We ran r²SCAN ΔSCF on HSE06 geometries on an Al atom (bonded to 4 O at 1.70 to 1.84 Å; 3.0 Å from the defect's centre; 1.9 Å into the amorphous Al2O3 from the interface) at an O vacancy with added S (charge +2; 0.7 Å into the amorphous InGaZnO4 from the interface) in a stack of amorphous Al2O3 on amorphous InGaZnO4 (remark: atoms' shifts narrowly missed their lab check; one small model of the interface; includes a wider rearrangement of the stack; atoms move off their sites; the frozen core made Al's shifts 12% off in test molecules) and found that its core-level Al 2p binding-energy shift (relative to the mean line inside the amorphous Al2O3 without the defect) is 0.52 eV.